Calculations on Ca on the C site in 4H-SiC (4H, hexagonal C site, q=+3, 1 unpaired e⁻, Ca displaced from the lattice site, 1·10²⁰ defects per cm³, free-carrier scattering neglected) with r2SCAN + T-matrix and Boltzmann transport (remark: this method missed its lab check on dopants that give free carriers; the defect's scattering is probably a little low; leaves out scattering by the defect's spin or reorientation; may not be converged in the phonon mesh; rough, as its electronic state depends on the k-points) yield an in-plane (⊥ c) lattice thermal conductivity at 300 K of 138 W m-1 K-1 and a lattice thermal conductivity along the c axis at 300 K of 127 W m-1 K-1.